crystal & symmetry & system & functional & remark & result \\
\hline
hcp aluminum & #194 & -0.8% uniaxial strain along [0001] & HISS & doubtful: the k-mesh, or the interpolation on it, may be too coarse & density of states within about 0.2 eV of the Fermi energy 0.351 states/eV per atom \\
Fe$_{3}$Co$_{4}$Ga & #123 & - & DFT (PBEsol) & - & density of states within about 0.2 eV of the Fermi energy 0.546 states/eV per atom; spin polarisation in the vicinity of the Fermi level -35.18 %; largest atomic spin magnetic moment 2.801 μB \\
W$_{3}$Mo$_{5}$ & #5 & - & r²SCAN-L & - & density of states within about 0.2 eV of the Fermi energy 0.544 states/eV per atom \\
rock-salt lanthanum monoxide & - & -3% biaxial strain in the (001) plane & DFT (PBEsol) & - & density of states within about 0.2 eV of the Fermi energy 0.470 states/eV per atom; Fermi velocity averaged over the Fermi surface 7.351 10⁵ m/s; direction-averaged ω$_{p}$ 6.968 eV; bare in-plane plasma frequency ω$_{p}$,ab 7.038 eV; Drude ħω_p (c-axis component) 6.824 eV; mean ρ$_{0}$ × λ over crystal directions 8.340 10⁻¹⁶ Ω m² \\
Hf$_{2}$InGa & #123 & - & WC & - & density of states within about 0.2 eV of the Fermi energy 0.668 states/eV per atom; Voigt–Reuss–Hill shear modulus 55.92 GPa; Hill-averaged Young's modulus 144.8 GPa; c$_{11}$ 195.1 GPa; c$_{12}$ 76.27 GPa; c$_{13}$ 82.28 GPa \\
NbMo$_{4}$ & #166 & - & HSE06 hybrid DFT & - & density of states within about 0.2 eV of the Fermi energy 0.377 states/eV per atom; Voigt–Reuss–Hill shear modulus 123.8 GPa; Hill-averaged Young's modulus 322.1 GPa; c$_{11}$ 425.4 GPa; c$_{12}$ 173.4 GPa; c$_{13}$ 205.1 GPa \\
δ-Al$_{3}$Ni$_{2}$ & #164 & -2% uniaxial strain along [11-20] & r²SCAN+rVV10 & - & density of states within about 0.2 eV of the Fermi energy 0.237 states/eV per atom \\
FeCo$_{3}$Cu$_{2}$ & #10 & - & mTASK & - & density of states within about 0.2 eV of the Fermi energy 0.571 states/eV per atom; spin polarisation in the vicinity of the Fermi level -61.52 %; largest atomic spin magnetic moment 2.926 μB \\